First-principles data

SrMgZn$_{2}$HF$_{7}$ (Amm2)
functional: r²SCAN
remark: doubtful: the cell and its end members may not have kept one structure
ΔH$_{mix}$ relative to SrMgZn$_{2}$F$_{8}$ (Cmmm) and SrMgZn$_{2}$H$_{8}$ (Cmmm): -4.195 meV per atom

HfSnS4 (P3m1), +4.5% uniaxial strain along [1-100]
functional: rVV10
remark: without LO-TO splitting
highest optical phonon frequency at Γ: 323 cm⁻¹

Mg$_{3}$ZnS$_{3}$Te (Pm)
functional: GGA-PBEsol
bulk modulus: 54 GPa

CsCdBiCl6 (P312)
functional: HSE
calculated electronic band gap: 5.01 eV

K$_{2}$NbBiO$_{6}$ (Fm$\bar{3}$m)
functional: r²SCAN
enthalpy of formation: -2.04 eV atom⁻¹

ordered Hf$_{0.5}$Ti$_{0.5}$N (R$\bar{3}$m)
functional: DFT-LDA
DOS near E$_{F}$ (about ±0.4 eV): 0.392 states/eV per atom

RbNa2Sc3S6 (Cm)
functional: GGA-PBEsol
VRH shear modulus G: 27.06 GPa
Young's modulus (Voigt–Reuss–Hill average): 69.22 GPa
Poisson's ratio from the Hill-averaged bulk and shear moduli: 0.279
longitudinal wave speed c$_{L}$ in a polycrystal: 5.465 km/s
polycrystalline transverse sound velocity: 3.026 km/s

CdZn$_{3}$Se$_{2}$STe (Cm)
functional: HSE
density ρ: 5.172 g/cm3
mean nearest-neighbour (NN) spacing: 2.478 Å
lattice parameter along the a axis: 15.43 Å
unit cell dimension b: 4.109 Å
lattice constant c: 7.154 Å
β angle of the conventional unit cell: 117.6 deg